| Crystal | Symmetry | Case | Theory | Remark | Result | expt. |
|---|---|---|---|---|---|---|
| HfNb₂Mo₈ | C2/m, #12 | Nb-site Pb (Pb_Nb), Pb doping level: 25% | r2SCAN | - | lattice constant a 16.46 Å; lattice constant b 3.204 Å; lattice constant c 7.200 Å; mean distance from the doped site to its 14 nearest neighbours 3.000 Å; change in volume per atom 1.388 % | - |
| ordered Ta₀.₈Nb₀.₂Mo(110) surface | P4/mmm, #123 | 9.0 Å thick film | vdW-DF2 | doubtful | density of states within about 0.2 eV of the Fermi level 0.818 states/eV per atom | - |
| Si₂GeO₆ | Cm, #8 | - | HSE06 | doubtful: it includes the strain energy of another functional's geometry | energy of mixing from GeO2 and SiO2 in the C2/m structure 25.76 meV/atom | - |
| NiCu₂Zn₃ | P3̄m1, #164 | neutral Cu antisite on the Zn site (Cu_Zn) (next to 7 Cu and 1 Ni), 36-atom simulation cell | r2SCAN | - | density of states within about 0.4 eV of the Fermi level 0.345 states/eV per atom | - |
| Y₈GaGe₃Te₄ | R3̄m, #166 | Ge-site Si (Si_Ge), 1 out of 6 | HSE06 | - | substitution energy 0.40 eV | - |
| ordered In₀.₂Ga₀.₆Al₀.₂P | P1, #1 | neutral Al antisite on the Ga site (Al_Ga) (site 2 of 3), 40 atoms per supercell, pure elements as reference | r2SCAN | - | defect formation energy -0.45 eV | - |
| Y₂Pd₆P₃ | P31m, #157 | neutral P antisite on the Pd site (P_Pd) (10-fold site), 33 atoms per supercell, pure elements as reference | WC | doubtful: it includes the strain energy of another functional's geometry | defect formation energy 0.44 eV | - |
| cotunnite HfO₂ | - | Hf-site Fe (Fe_Hf), 1 out of 8 | SOGGA11 | - | computed widest gap near the Fermi level 1.218 eV; computed gap between filled and empty levels 0.682 eV | undoped HfO2 (phase not stated): band gap 5.78 eV |
| MnIr₅ | - | (010)-oriented slab, t ≈ 11 Å, outermost Ir atoms replaced with Pt | PBEsol | - | net moment 0.49 μB per atom | - |
| MgTiNi4 | F-43m | Co substituting for Ni, 1 in 16 | BEEF-vdW | - | substitution energy 0.30 eV | - |
| La₂RuZn₄ | P4/nmm, #129 | - | r2SCAN | - | energy of formation -0.40 eV per atom | - |
| Mg2Au3Bi | P4/mmm | - | r2SCAN+SOC | - | density of states within about 0.2 eV of the Fermi level 0.386 states/eV per atom | - |
| CoGe(001) surface | Pnma, #62 | 12.1 Å thick film | HISS | - | work function 4.62 eV | - |
| Hf₃ZrCN₂(112̄0) surface | R3m, #160 | 8.0 Å thick film | LDA | - | density of states within about 0.2 eV of the Fermi level 0.571 states/eV per atom | - |
| ordered Sr₀.₂₅Ca₀.₇₅Cu | P3m1, #156 | - | PBEsol | - | density of states within about 0.4 eV of the Fermi level 0.611 states/eV per atom | - |
| Ti₄SnN₂O | P6̄m2, #187 | neutral N self-interstitial (Nᵢ), 32 atoms per supercell, pure elements as reference | r2SCAN | - | defect formation energy 1.06 eV | - |